Simulation summary

| crystal | symmetry | system | method | remark | result |
|---|---|---|---|---|---|
| F⁻ attack on a SiH2(GeH3)-GeH3 cluster representing SiGe with Si–Ge bond rupture in aqueous medium | - | explicit solvation by 2 further H2O, 1 mol dm⁻³ etchant, by an associative mechanism | ωB97M-V/SMD//B3LYP-D4 | this method missed its lab check | Gibbs energy of the reactant complex relative to the separated reactants (25 °C) 34.0 kJ/mol; Gibbs energy of the first transition state relative to the separated reactants (Si-F forms, 25 °C) 54.5 kJ/mol; Gibbs energy of the first intermediate relative to the separated reactants (adduct, 25 °C) 27.7 kJ/mol; Gibbs energy of the second intermediate relative to the separated reactants (with the bond broken and a new group on the center, 25 °C) 51.0 kJ/mol; Gibbs energy of the third intermediate relative to the separated reactants (with the bond broken and a new group on the center, 25 °C) 50.5 kJ/mol; Gibbs energy of the fourth transition state relative to the separated reactants (H transfer, 25 °C) 63.2 kJ/mol |
| gaseous Nb(C2H5)(CH3)3Cl | - | - | ωB97X-D3(BJ) | - | dipole moment 1.26 D |
| gas-phase reaction of Ir(hfac)(CO)2 with Si2H6 to give Ir(SiH3)2(hfac)(CO)2 | - | hfac: hexafluoroacetylacetonate | ωB97M-V//ωB97X-D3(BJ) | this method missed its lab check on transition metals' reaction enthalpies | reaction enthalpy at 298 K -85.7 kJ/mol; Gibbs energy of reaction at 100 °C and 1 bar -25.1 kJ/mol; Gibbs energy of reaction at 200 °C and 1 bar -8.1 kJ/mol; Gibbs energy of reaction at 300 °C and 1 bar 8.8 kJ/mol; Gibbs energy of reaction at 400 °C and 1 bar 25.6 kJ/mol |
| indium phosphide (InP) | - | Si_In-O_P pair, charge +2, Cs symmetry, local vibrational mode: the 3rd highest of 7 found about its light atoms | RPBE at r2SCAN's lattice | the defect has a further local mode, which wasn't calculated | harmonic wavenumber (64-site cell, one k-point) 394 cm-1 |
| reaction ScI* + H* → Sc* + HI* on Sc/Si-terminated ScSi(010) (axes c < a < b) | - | - | harmonic transition-state theory on r2SCAN+rVV10//rev-vdW-DF2 | the same calculation in rev-vdW-DF2 missed its lab check on barriers; a lower minimum lies just before the saddle; the saddle is mainly another motion than the bond's breaking | log10 of the forward rate constant in s⁻¹ (200 °C, per site at unit coverages) -20.2; log10 of the forward rate constant in s⁻¹ (300 °C, per site at unit coverages) -14.3; log10 of the forward rate constant in s⁻¹ (400 °C, per site at unit coverages) -10.1 |
| β-Si3N4(0001) with 6.0 NH2 and 6.0 NH per nm² | - | reaction N-Zr(C5H5)(NMe2)2* + N2H4 → N-Zr(C5H5)(NMe2)(NHNH2)* + HNMe2 (co-reactant's ligand exchange; following N-H* + ZrCp(NMe2)3 → N-Zr(C5H5)(NMe2)2* + HNMe2; the grafted Zr is bonded to one NH of the surface), 1.50 nm² cell | transition-state theory on rev-vdW-DF2//r2SCAN+rVV10 | r2SCAN+rVV10 missed its lab check on barriers | log10 of the rate of crossing the barrier in s⁻¹ (from the gas at 1 Torr, per free site, 100 °C) -2.4; log10 of the rate of crossing the barrier in s⁻¹ (from the gas at 1 Torr, per free site, 200 °C) -1.6; log10 of the rate of crossing the barrier in s⁻¹ (from the gas at 1 Torr, per free site, 300 °C) -1.0; log10 of the rate of crossing the barrier in s⁻¹ (from the gas at 1 Torr, per free site, 400 °C) -0.5; log10 of the rate constant of crossing the barrier in s⁻¹ (from the adsorbed state, 100 °C) 2.4; log10 of the rate constant of crossing the barrier in s⁻¹ (from the adsorbed state, 200 °C) 4.4 |
| gaseous TiClBr2 | - | name: dibromochlorotitanium | binary-encounter-Bethe (BEB) theory on Hartree-Fock orbitals with an ωB97M-V threshold | not checked against measurements; its ionization threshold is unsure | electron-impact ionization rate coefficient (Maxwellian electrons, kT = 2 eV) 3.1e-16 m³/s; electron-impact ionization rate coefficient (Maxwellian electrons, kT = 3 eV) 2.9e-15 m³/s; electron-impact ionization rate coefficient (Maxwellian electrons, kT = 5 eV) 2e-14 m³/s |
| a-Nb2O5 | - | one triplet O2 molecule, at one cell's bottleneck, in a ring of 8 Nb and 8 O atoms, centred 1.94 Å from the nearest atom of the undisturbed glass, closest contact O to O 2.37 Å | PBE0-D3(BJ) on r2SCAN+rVV10 geometries | not checked against measurements; a learned potential made the glass; bonds of the glass change; the search can miss sites where the gas takes an electron or reacts; a lower path may be missing | barrier to permeation (highest point of the easiest path through the glass, relative to the free gas) 2.14 eV |
| reaction HCl* → Cl* + H* on Si-terminated NiSi2(111) precovered with 9.5 Cl per nm² | - | 1.15 nm² surface supercell | optB88-vdW//rev-vdW-DF2 | not checked against measurements; the surface itself rearranges | reaction energy (each species adsorbed separately) -0.18 eV |
| the first transition state in the aqueous cleavage of the Si-N bond of SiF3-N(CH3)2 (a cluster model of SiCN) by OH⁻ | - | 3 further explicit waters, etchant at 1 mol/L, associative path; at this point: Si-O forms and H transfer | ωB97M-V/SMD//B3LYP-D4 | - | Si-N Wiberg bond order (bond to the leaving group) 0.83; intrinsic atomic orbital charge on the central Si 2.02 e; intrinsic atomic orbital charge on the leaving N -0.72 e; Si-O Wiberg bond order (forming bond) 0.13 |
| monoclinic hafnium oxide | #14 | Ta_Hf-Sn_Hf pair, charge 0, spin 1/2, about C1 symmetry, nucleus: Sn with 7 O at 2.05 to 2.44 Å, part of the defect and with the most spin | PBEsol on HSE06 geometries | this charge is never the stable one; the isotropic part lacks core polarization | isotropic ¹¹⁹Sn hyperfine coupling a -20958 MHz; axial ¹¹⁹Sn hyperfine coupling b (A∥ = a + 2b) -46.8 MHz |
| amorphous In-Ga-Zn-O (In:Ga:Zn = 3:2:1) | - | Ga atom (bonded to 4 O; 3.22 Å from the defect) at interstitial H (charge -1; as a hydroxyl; nearest metals Zn at 2.4 Å, Zn at 2.6 Å, Ga at 2.7 Å, In at 2.7 Å and In at 3.0 Å) | HSE06 on r2SCAN geometries | such values missed their lab check; a learned potential made the glass; metals trap two of the electrons, and in HSE06 such forms are almost never as stable as charge +1; includes a lasting rearrangement of the glass | quadrupole coupling C_Q of ⁷¹Ga 7.3 MHz |
| near-interface V_Si at SiO2/4H-SiC(11-20) | - | 2.3 Å into the 4H-SiC from interface 1, at a site bonded to 4 C, Fermi level at the VBM of 4H-SiC, against Si | HSE06 | one site in one model; the defect moves or rebonds away from this site; its rebonding leaves an atom further out short of a bond; not checked against measurements | formation energy (charge +2) 3.71 eV; formation energy (charge +1) 4.81 eV |
| Ag at the (20-21)[1-210] symmetric tilt grain boundary in hcp Ru | - | one solute atom per 0.72 nm² | RPBE | only its sign in r2SCAN was checked against measurements | Rice-Wang change in the work of separation per solute atom (negative if embrittling) (solute at its most stable site on either fracture surface) -1.34 eV |
| alpha-alumina | - | Y_Al-Ga_Al pair, charge -1, spin 1/2, about C1 symmetry, nucleus: Al with 6 O at 1.70 to 2.05 Å, 3.82 Å from the atom with the most spin | DD-PBE0 on HSE06 geometries | this charge is never the stable one; the isotropic part lacks core polarization | isotropic ²⁷Al hyperfine coupling a 24.0 MHz; axial ²⁷Al hyperfine coupling b (A∥ = a + 2b) 1.43 MHz |
| amorphous In-Zn mixed oxide with a molar In-to-Zn ratio of 5:1 | - | In atom (bonded to 6 O at 2.06 to 2.46 Å), quenched structure 3, no defects | HSE06 on r2SCAN geometries | such values missed their lab check, which had only other elements; a learned potential made the glass | quadrupole coupling C_Q of ¹¹⁵In 308 MHz |
| NiSi | Pnma | As-H pair (As on Si's site and interstitial H), MnP type structure, 96-site supercell, 3.77 Å apart, sharing 1 host neighbour, H beside 3 Ni and 2 Si | r2SCAN | not checked against measurements | binding energy (positive if they attract) -0.003 eV |
| cubic RuTi | #221 | vacancy-assisted zirconium migration, Ti-site substitutional–vacancy pair, vacancy also on the Ti site | r2SCAN | - | Bader charge of Zr (in the lowest state) 1.52 e; magnetic moment of Zr (in the lowest state) 0 μB; relaxation volume (in the lowest state) -0.2 Å³; shortest Zr-Ru distance (in the lowest state) 2.66 Å; shortest Zr-Ti distance (in the lowest state) 3.10 Å |
| electron-impact ion-pair formation from gas-phase ZrF4(OH2) producing ZrF4⁻ and H2O⁺ | - | - | CCSD(T)//ωB97X-D3(BJ) | not checked against measurements | thermochemical threshold energy at 0 K 12.70 eV |
| adjacent Nb-on-W and C-on-S substitution pair in suspended monolayer 2H-WS2 | - | - | HSE06 | not checked against measurements | formation energy when neutral (from bcc Nb, graphite, bcc W and α-S) 3.40 eV |
| GaN (P63mc) with Hg on 6.25% of the Ga sites (2.7×10²¹ cm⁻³) | - | periodic array of neutral dopants, at the undoped r2SCAN lattice | r2SCAN | not checked against measurements | mean linear lattice strain if the cell were freed 0.895 %; lattice strain along c if the cell were freed 1.451 %; lattice strain perpendicular to c if the cell were freed 0.618 %; linear lattice strain per dopant density 3.26 Å³; calculated change in the band gap from the dopants' lattice strain alone -0.208 eV |
| PF3-precovered Rh(111) (3.0 PF3 per nm²) with adsorbed NO | - | 1.01 nm² surface supercell | rev-vdW-DF2 | - | net Bader charge on the adsorbate -0.46 e; work function change on adsorption 0.10 eV; highest harmonic wavenumber of the adsorbate 1488 cm-1 |
| GaSb | F-43m | C on Sb's site at the Ga core of the 30° Shockley partial, Burgers vector 1/6⟨112⟩, line along ⟨110⟩, glide plane (111), core structure: glide set, with its core atoms paired along the line, one defect per 17.3 Å of line | r2SCAN | - | distance from C to its nearest atom (in the bulk, charge -1) 2.07 Å; Löwdin charge of C (in the bulk, charge -1) -0.71 e |
| amorphous In-Ga-Zn oxide (In:Ga:Zn = 1:4:1) | - | O atom (bonded to 1 In and 2 Ga at 1.85 to 2.08 Å), defect-free, quenched sample 3 | HSE06 on r2SCAN geometries | such values missed their lab check; a learned potential made the glass | quadrupole coupling C_Q of ¹⁷O 4.33 MHz |
| distorted form of the adsorbate-free c-TaN(100) surface | - | surface Ta atom (bonded to 5 N, and to N of the adsorbate; 0.6 Å below the adsorbate-free surface's top heavy atom) beside intact adsorbed NMe3, areal coverage of 0.65 per square nanometer | r2SCAN ΔSCF on r2SCAN+rVV10 geometries | its lab check passed, but had no case like this; the thin slab distorts; the surface is metastable, as it has a lower form; the slab is probably too thin, so it may be 0.4 eV off | core-level Ta 4f7/2 binding-energy shift (relative to the substrate's own line) -0.09 eV; initial-state part of the Ta 4f7/2 shift (relative to the substrate's own line) -0.17 eV; final-state (screening) part of the Ta 4f7/2 shift (relative to the substrate's own line) 0.08 eV |
| transition state of the gas-phase ligand exchange SiH2(OCH3)2 + SiH4 → SiH3OCH3 + SiH3OCH3 | - | reaction path with spin multiplicity 1 | ωB97X-D3(BJ) | - | Si-O distance (forming bond) 1.87 Å; Si-O Mayer bond order (forming bond) 0.57 |
| otherwise clean GaN(11-20) | - | reaction NH3(g) + Cl* → NH2* + HCl(g) (exchange with a surface group; the molecule's H atom bonds to the surface group's Cl atom, and the rest of the molecule stays on the surface) at a surface Ga atom, a neighbouring N bears H, 1.14 nm² cell | RPBE//r2SCAN+rVV10 | not checked against measurements | adsorption energy before reaction (negative if bound) -1.21 eV; reaction energy (from the separated reactants to the separated products) 0.94 eV |
| a Si vacancy with added 3 H near the interface of pseudomorphic Si0.75Ge0.25 on Si(001) | - | 3.4 Å into the Si0.75Ge0.25 from interface 1 | HSE06 | one site in one model; a nearby site is lower; a lower state of another sort isn't counted; not checked against measurements | binding energy (positive if bound) relative to 3 separate atoms of interstitial H 8.3 Å into the Si0.75Ge0.25 (Fermi level at the VBM of Si0.75Ge0.25) 5.31 eV |
| α-cristobalite SiO2(101) with a single-silanol density of 4.9 nm⁻² | - | reaction O-AlBr2* + NH3 → O-AlBr(NH2)* + HBr (co-reactant's ligand exchange; following O-H* + AlBr3 → O-AlBr2* + HBr; the grafted Al is bonded to one O and one OH of the surface), 1.63 nm² surface cell | r2SCAN+rVV10 | the saddle covers only part of the step; the saddle may be that of another motion; so low a frequency is only rough | lower bound on the transition state's imaginary frequency 54 cm-1 |
| a shorted capacitor of polar (Pca21) Hf0.5Zr0.5O2 (001) between N-ended TiN(111) electrodes | - | 8 cation planes thick, ordered alloy, rock-salt TiN strained to fit the film, abrupt single-domain model, polarization counted from cubic fluorite, with 1/2 O added for each outermost cation at its top interface, polarized away from the top interface, planes counted from the interface that the polarization points away from | r2SCAN+rVV10 | not checked against measurements; an electrode reconstructed | out-of-plane polar cation-anion offset in cation plane 7 0.38 Å |
| monoclinic zirconia | - | C_Zr center, neutral, C relaxed off-center, resembling a vacancy-interstitial pair | PBEsol (partly with r2SCAN force constants) + T-matrix | not checked against measurements; the host's anharmonic force constants fit less well than usual | lowest resonant phonon-scattering frequency (sharp or broad, from the scattering phase shifts) 5.5 THz |
| HfZrO4 | P21 | Gd on Hf's site, an ordered alloy | HSE06 | - | distance from the Gd atom to its nearest neighbour, O (charge +1) 2.17 Å; displacement of the Gd atom from the lattice site (charge +1) 0.11 Å; distance from the Gd atom to its nearest neighbour, O (charge -1) 2.18 Å; displacement of the Gd atom from the lattice site (charge -1) 0.07 Å |